First-principles data

DFT (r2SCAN) run on low-density a-InGaZnO4 model with ρ = 4.75 g·cm⁻³, Zn atom (bonded to 4 O at 1.91 to 2.09 Å), defect-free, quenched sample 1 (remark: such values missed their lab check; a learned potential made the glass) finished: zinc-67 quadrupolar coupling C_Q = -25.5 MHz, electric field gradient asymmetry parameter = 0.38